We ran DFT-r2SCAN on the (10-10) surface of TaTi2C3 (space group P-3m1) (10.7 Å film) and found that its specific surface energy is 3.93 J/m^2.

We ran SevenNet-l3i5 (machine-learned potential) on the (001) face of Zn5MnHf6 (space group Immm) (13.7 Å film) and found that its specific surface energy is 1.09 J/m^2.

When the (001) surface of CdAs2 (space group P41212) (10.3 Å film) is calculated with WC (remark: doubtful: it includes the strain energy of another functional's geometry), the specific surface energy is 0.32 J/m^2.

We ran r2SCAN+rVV10 on the (001) face of PdTiZr (space group P4/nmm) (10.5 Å film) (remark: doubtful: it includes the strain energy of another functional's geometry) and found that its specific surface energy is 2.63 J/m^2.

When the (10-11) surface of Co4Pd (space group R-3m) (4.4 Å film) is calculated with DFT-HSE06 (remark: doubtful: it includes the strain energy of another functional's geometry), the specific surface energy is 1.62 J/m^2.

We ran SG4 on the (010) face of Pt3SSe3Te2 (space group Cm) (7.8 Å film) (remark: doubtful: it includes the strain energy of another functional's geometry) and found that its specific surface energy is 0.96 J/m^2.

When the (101) face of Al2Pt3Nb (space group P4/mmm) (10.9 Å film) is calculated with DFT-HSE06 (remark: doubtful: it includes the strain energy of another functional's geometry), the specific surface energy is 2.03 J/m^2.

When the (11-20) face of BiSrBaAt (space group R3m) (5.0 Å film) is calculated with PET-MAD-S 1.6 (machine-learned potential), the specific surface energy is 0.41 J/m^2.

We ran DFT-PBEsol on the (101) face of Al4Mn5Ta (space group P4/mmm) (11.7 Å film) and found that its specific surface energy is 2.52 J/m^2.

We ran r2SCAN+SOC on the (11-20) face of Ga2Pt2SrBa (space group P-3m1) (4.4 Å film) (remark: doubtful: it includes the strain energy of another functional's geometry) and found that its specific surface energy is 0.74 J/m^2.

When the (100) face of CuNpPO (space group P4/nmm) (5.6 Å film) is calculated with DFT-PBEsol, the specific surface energy is 1.66 J/m^2.

We ran DFT-PBEsol on the (010) surface of Fe4Ni5 (space group Immm) (8.8 Å film) (remark: doubtful: a label or description may not fit the structure that was computed) and found that its specific surface energy is 2.87 J/m^2.

We ran DFT-r2SCAN on the (010) face of CsAsH2 (space group Cm) (14.8 Å film) and found that its specific surface energy is 0.17 J/m^2.

When the (100) face of CoYb3 (space group Pnma) (10.7 Å film) is calculated with r2SCAN+rVV10 (remark: doubtful: it includes the strain energy of another functional's geometry), the specific surface energy is 1.21 J/m^2.

We ran WC on the (010) face of Sn5Ag (space group Cmmm) (14.7 Å film) (remark: doubtful: it includes the strain energy of another functional's geometry) and found that its specific surface energy is 0.43 J/m^2.

When the (100) face of SnTi3 (space group I4/mmm) (4.0 Å film) is calculated with DFT-r2SCAN, the specific surface energy is 1.70 J/m^2.

When the (11-20) face of WC-type RuB (8.5 Å film) is calculated with DFT-PBEsol, the specific surface energy is 3.41 J/m^2.

When the (10-10) face of AlCu2Hf (space group P63/mmc) (10.8 Å film) is calculated with HSE03 (remark: doubtful: it includes the strain energy of another functional's geometry), the specific surface energy is 2.33 J/m^2.

We ran BEEF-vdW on the (10-10) surface of Sc4RuZnGa2 (space group R-3m) (4.0 Å film) (remark: doubtful: it includes the strain energy of another functional's geometry) and found that its specific surface energy is 1.48 J/m^2.

We ran OFR2 on the (0001) face of Sn3Co2 (space group P63/mmc) (18.9 Å film) (remark: doubtful: it includes the strain energy of another functional's geometry) and found that its specific surface energy is 0.85 J/m^2.

When the (010) face of CuLaCaTe3 (space group P21/m) (8.6 Å film) is calculated with DFT-PBEsol, the specific surface energy is 0.59 J/m^2.

We ran DFT-PBEsol on the (110) face of MoV2Nb8 (space group C2/m) (8.7 Å film) and found that its specific surface energy is 2.68 J/m^2.

When the (10-10) face of Pd2YSi (space group P63/mmc) (14.7 Å film) is calculated with DFT-PBEsol, the specific surface energy is 1.83 J/m^2.

When the (11-20) face of FeNaCs2H6 (space group P-3m1) (6.2 Å film) is calculated with PET-OMat-S (machine-learned potential), the specific surface energy is 0.18 J/m^2.